Calculated properties

Compound & Symmetry & Method & Magnetic moment per atom [μB per atom] \\
\hline
NaHf2O3(BO3) & P21/c & DFT (r2SCAN) & 0.00 \\
Ti3SiO8 & #113 & r²SCAN+U & 0.00 \\